DFT results

When FeSbS (P21/c) is calculated with r²SCAN+rVV10, the mass that the first step takes up as O2 is 2.5 %.
When Bi2TeS2 (R-3m, no. 166) is calculated with r²SCAN+rVV10, the mass that the first step takes up as O2 is 7.9 %.
We ran DFT (r2SCAN) on WScN3 (R3c, no. 161) and found that its mass that the first step takes up as O2 is 8.9 %.